1. cubic SrTiO3 [Pm-3m]: r2SCAN meta-GGA a-axis length 3.907 angstrom; vs measured: a = 3.897 Å (cubic perovskite)